- otherwise bare In₀.₅Ga₀.₅As(110) slab with adsorbed InMe3, molecular adsorbate, areal density 0.69 nm⁻²: r2SCAN+rVV10 (remark: partly dissociated, with a bond stretched by over 18%; the alloy is an ordered stand-in) surface preparation energy (distortion to the adsorption geometry) 0.69 eV, adsorbate deformation energy 2.46 eV, interaction energy (E_int) of the distorted fragments, adsorbate and surface -4.69 eV, ΔE_c,nl on adsorption (nonlocal dispersion term) -0.39 eV